crystal  symmetry  method  modulus of rigidity (G) [GPa]  Young's modulus (Y) [GPa]
Ag8Mn7ThF48  P1  r2SCAN+U  13  34
RbMnZnAs2  Pnma  r2SCAN  25  63